InP:C (F-43m, N_C = 3.1×10²⁰ cm⁻³, 1.56% of In sites), periodic array of neutral dopants, at the undoped r2SCAN+rVV10 lattice, site symmetry 3m, no spin-orbit coupling by r²SCAN (remark: not checked against measurements; another form is close in energy, and other methods may prefer it) => calculated majority-spin in-gap impurity band centroid above the valence band edge 0.28 eV, calculated bottom of the majority-spin impurity band in the band gap, measured from the valence band maximum 0.21 eV, calculated upper edge of the majority-spin impurity band in the gap, measured from the valence band maximum 0.31 eV, occupation of the spin-up (majority) impurity band in the bandgap 100 %, C character of the majority-spin in-gap impurity band 25 %, combined contribution of the sites adjacent to the C dopant to the spin-majority defect band in the gap 19 %
Zn2SnO4 (P4122) with 12.5% Mo substitution for Zn (3.1×10²¹ cm⁻³), periodic array of neutral dopants, site beside 6 O, at the undoped r2SCAN lattice, no spin-orbit coupling by TASK on r²SCAN geometries (remark: not checked against measurements; the valence band edge is ill-defined) => calculated majority-spin in-gap impurity band centroid above the valence band edge 1.85 eV, calculated bottom of the majority-spin impurity band in the band gap, measured from the valence band maximum 1.45 eV, calculated upper edge of the majority-spin impurity band in the gap, measured from the valence band maximum 2.06 eV, occupation of the spin-up (majority) impurity band in the bandgap 100 %, Mo character of the majority-spin in-gap impurity band 78 %, combined contribution of the sites adjacent to the Mo dopant to the spin-majority defect band in the gap 14 %